Calculated properties

Co<sub>2</sub>Si<sub>2</sub>Y (space group I4/mmm), (1 0 0)-oriented surface, slab thickness = 7.7 Å; DFT-LDA; work function Φ: 4.5 eV